{"compound": "ordered In0.5Al0.5Sb", "space_group": "P-4m2, No. 115", "system": "(100) face, outermost layer InSb, subsurface AlSb, from the bulk band edges", "method": "r2SCAN+rVV10", "EA [eV]": 3.81}